Simulation summary

MnMoN$_2$(0001) surface (space group P6$_3$/mmc, hexagonal) by r²SCAN → ionisation energy 3.23 eV